Calculated properties

Σ31 (7-32)[11-2] symmetric tilt grain boundary in fcc Ir
functional: DFT-r2SCAN
shortest Ir-Ir distance: 2.44 Å